MACE-MPA-0 (machine-learned potential) predicts that Cl4Cs6O (R-3c, rhombohedral) (+2% uniaxial strain parallel to [0001]) has a strain energy Es of 1.053 meV atom⁻¹ and a σ (uniaxial, tension positive) of 0.413 GPa.
SevenNet-l3i5 (machine-learned potential) predicts that PVZr (Pnma, orthorhombic) (-1% isotropic strain within the (100) plane) has a strain energy Es of 2.542 meV atom⁻¹ and a half-trace of the in-plane stress tensor (compression negative) of -2.660 GPa.
PET-OMat-S (machine-learned potential) gives GeNi3Pd3Si2 (Pm, monoclinic) (-3% uniaxial strain parallel to [100]) a strain energy Es of 4.505 meV atom⁻¹ and a σ (uniaxial, tension positive) of -3.576 GPa.
SevenNet-0 (machine-learned potential) predicts that ordered Ta0.5Nb0.5VO5 (Pm, monoclinic) (shear strain of +3.38% between the [010] and [100] directions) has a strain energy Es of 1.892 meV atom⁻¹ and a τ_shear of 1.372 GPa.
r2SCAN+D3(BJ) predicts that W2SSe3 (P3m1) (-0.75% uniaxial strain along [1-100]) has a strain energy Es of 0.716 meV atom⁻¹ and a σ (uniaxial, tension positive) of -1.560 GPa.
SevenNet-l3i5 (machine-learned potential) predicts that AgCo (P3m1, trigonal) (-0.5% isotropic strain within the (0001) plane) has a strain energy Es of 0.606 meV atom⁻¹ and a half-trace of the in-plane stress tensor (compression negative) of -1.359 GPa.
PBE gives MgO3Zn2 (Imm2, orthorhombic) (shear strain of +1.8% between the [001] and [100] directions) a strain energy Es of 0.852 meV atom⁻¹ and a τ_shear of 1.238 GPa.
rSCAN predicts that AsCa3Sb (Pm-3m, cubic) (+2.4% uniaxial strain parallel to [110]) has a strain energy Es of 2.880 meV atom⁻¹ and a σ (uniaxial, tension positive) of 1.236 GPa.